First-principles data

Ag3AuTeSe (R3); r2SCAN+D4 (remark: doubtful: it includes the strain energy of another functional's geometry); energy of mixing from Ag3AuSe2 and Ag3AuTe2 in the R32 structure: -0.951 meV/atom